First-principles data

We ran r2SCAN on YAu$_4$Zn$_6$ intermetallic (space group P$\bar{6}$m2, no. 187) and found that its 4d-projected electron count per Y site in the occupied bands is 2.3, its occupied Y 4d band center relative to the Fermi level is -2.42 eV, its 5d-projected electron count per Au site in the occupied bands is 9.7, its occupied Au 5d band center relative to the Fermi level is -5.18 eV, its 3d-projected electron count per Zn site in the occupied bands is 10 and its occupied Zn 3d band center relative to the Fermi level is -7.60 eV.
We ran r2SCAN on V$_6$NiAu intermetallic (space group Pm$\bar{3}$, no. 200) and found that its imaginary part of the dielectric constant due to interband transitions at 0.5 eV is 98, its imaginary part of the dielectric constant due to interband transitions at 0.75 eV is 69, its imaginary part of the dielectric constant due to interband transitions at 1 eV is 54, its imaginary part of the dielectric constant due to interband transitions at 1.25 eV is 51, its imaginary part of the dielectric constant due to interband transitions at 1.5 eV is 47 and its imaginary part of the dielectric constant due to interband transitions at 2 eV is 34.
We ran r2SCAN on Sr$_2$Pb$_2$Cu$_3$CmO$_8$ (space group P2/m, no. 10) and found that its electron effective mass along the b axis is 0.71 mₑ, its electron mass parallel to the a-axis is 0.77 mₑ and its electron effective mass along [001] is 2.9 mₑ.
We ran r2SCAN+rVV10 on C11H11N3O4 (space group P-1) and found that its C$_{44}$ is 15.1 GPa, its C$_{55}$ is 2.4 GPa, its C$_{66}$ is 6.4 GPa, its C$_{14}$ is 0.0 GPa, its C$_{15}$ is -0.8 GPa and its C$_{16}$ is 0.0 GPa.
We ran r2SCAN+rVV10 on CH$_3$LaO$_7$S (space group P4$_3$, no. 78) and found that its 2p-projected electron count per C site in the occupied bands is 1.9, its carbon 2p band centre (filled states only, valence band top at zero) is -5.73 eV, its 3p-projected electron count per S site in the occupied bands is 1.2, its sulfur 3p band centre (filled states only, valence band top at zero) is -5.94 eV, its 2p-projected electron count per O site in the occupied bands is 4.8 and its oxygen 2p band centre (filled states only, valence band top at zero) is -2.81 eV.
We ran r2SCAN+rVV10 on CsAlThSe4 (space group P21/m) and found that its 5p-projected electron count per Cs site in the occupied bands is 6.0, its cesium 5p band centre (filled states only, valence band top at zero) is -8.00 eV, its 3p-projected electron count per Al site in the occupied bands is 1.7, its 6d-projected electron count per Th site in the occupied bands is 2.2, its 5f-projected electron count per Th site in the occupied bands is 0.6 and its thorium 5f band centre (filled states only, valence band top at zero) is -1.42 eV.
We ran r2SCAN+rVV10 shifted to the HSE06 gap on C$_{18}$H$_{32}$CuN$_2$O$_{16}$ (space group P$\bar{1}$, no. 2) and found that its E$_{onset}$ (direct absorption, α = 1/μm) is 5.58 eV, its computed absorption onset relative to the band gap is 1.16 eV, its E$_{onset}$ (direct absorption, α = 10/μm) is 6.28 eV, its α$_{dir}$(589 nm) is 0.00 per μm and its photovoltaic efficiency limit of a 0.5 μm film from direct optical transitions is 0.0 %.
We ran r2SCAN on LiHP$_2$O$_6$ (space group C2/c, no. 15) and found that its m$_h$* (10° from a) is 4.0 mₑ, its effective hole mass along a direction tilted 10° from the normal to the a–b plane is 9.3 mₑ and its hole effective mass along b is 12 mₑ.
When MgV4O8F4 (space group P1) is calculated with r2SCAN+U, the slope of E$_g$ versus pressure is -11.0 meV/GPa, the computed bandgap volume deformation potential α$_V$ is 0.55 eV, the computed derivative of the smallest direct gap with respect to ln V is 1.08 eV, the volume dependence of the magnetic moment, ∂ln m/∂ln V is 0.03 and the K is 49.8 GPa.
When rubidium potassium erbium chloride (Rb$_2$KErCl$_6$) (space group P2$_1$/c, no. 14) is calculated with r2SCAN+rVV10, the electron effective mass is 3.40 mₑ.
When copper gold silicide (Cu$_2$AuSi) (space group Pmmm, no. 47) is calculated with r2SCAN, the reflectance at 450 nm is 61 %, the reflectance at 550 nm is 70 %, the reflectance at 633 nm is 72 % and the reflectance at 650 nm is 73 %.
When Ca$_3$Ni$_8$Au intermetallic (space group R3m, no. 160) is calculated with r2SCAN, the formation energy from the elements is -0.12 eV atom⁻¹.